Calculated properties

Crystal  Space group  Functional  Result
orthorhombic NbMo₂Al  Ama2  PET-MAD-S 1.6 (machine-learned potential)  Voigt–Reuss–Hill shear modulus 109.3 GPa; Young's modulus (Voigt–Reuss–Hill average) 271.9 GPa; Poisson's ratio (Hill) 0.243
TiSiC2  P63mc  DFT (PBEsol)  Voigt–Reuss–Hill shear modulus 76.10 GPa; Young's modulus (Voigt–Reuss–Hill average) 200.9 GPa; c11 342.8 GPa; c12 124.7 GPa
AgPt  P4/mmm  DFT (PBE)  Voigt–Reuss–Hill shear modulus 41.09 GPa; Young's modulus (Voigt–Reuss–Hill average) 113.3 GPa; Poisson's ratio (Hill) 0.379; isotropic aggregate VP 3.730 km/s; polycrystalline transverse sound velocity 1.644 km/s; ΘD (elastic) 216.8 K
monoclinic Ta₂WPtSi₃Ge  Pm  PET-OMat-S (machine-learned potential)  Voigt–Reuss–Hill shear modulus 50.36 GPa; Young's modulus (Voigt–Reuss–Hill average) 138.8 GPa; highest Gamma-point phonon wavenumber of the calculated cell 432.0 cm-1
monoclinic InGaAl₂SiO₈  Cm  SevenNet-0 (machine-learned potential)  Voigt–Reuss–Hill shear modulus 69.39 GPa; Young's modulus (Voigt–Reuss–Hill average) 181.1 GPa; highest Gamma-point phonon wavenumber of the calculated cell 825.3 cm-1; energy relative to the composition-weighted average of Ga₂Al₂SiO₈ and In₂Al₂SiO₈ in their C2/m forms 14.87 meV/atom; Poisson's ratio (Hill) 0.305; isotropic aggregate VP 7.263 km/s
ThCu2  P6/mmm  MACE-MPA-0 (machine-learned potential)  Voigt–Reuss–Hill shear modulus 31.59 GPa; Young's modulus (Voigt–Reuss–Hill average) 85.84 GPa; c11 149.6 GPa; c12 84.72 GPa; c13 78.57 GPa; c33 131.7 GPa
orthorhombic SiGeO₄  C222₁  PBE+D3(BJ)  Voigt–Reuss–Hill shear modulus 27.99 GPa; Young's modulus (Voigt–Reuss–Hill average) 55.48 GPa
KSnO3  P4mm  SevenNet-l3i5 (machine-learned potential)  Voigt–Reuss–Hill shear modulus 12.70 GPa; Young's modulus (Voigt–Reuss–Hill average) 35.11 GPa; c11 97.93 GPa; c12 58.69 GPa; c13 29.97 GPa; c33 53.46 GPa
tetragonal ScInN₂  P4/mmm  SevenNet-0 (machine-learned potential)  Voigt–Reuss–Hill shear modulus 91.71 GPa; Young's modulus (Voigt–Reuss–Hill average) 236.1 GPa; c11 314.2 GPa; c12 94.51 GPa; c13 136.7 GPa; c33 299.1 GPa
monoclinic HfZr₂Ti₂N₅  C2/m  PET-OMat-S (machine-learned potential)  Voigt–Reuss–Hill shear modulus 139.7 GPa; Young's modulus (Voigt–Reuss–Hill average) 350.7 GPa; Poisson's ratio (Hill) 0.255
InGa3Se3S  P3m1  SevenNet-0+D3(BJ) (machine-learned potential)  Voigt–Reuss–Hill shear modulus 14.31 GPa; Young's modulus (Voigt–Reuss–Hill average) 37.05 GPa; c11 74.38 GPa; c12 28.87 GPa; c13 10.81 GPa; c33 40.40 GPa
orthorhombic SnGeO₄  Cmmm  rVV10  Voigt–Reuss–Hill shear modulus 93.68 GPa; Young's modulus (Voigt–Reuss–Hill average) 240.9 GPa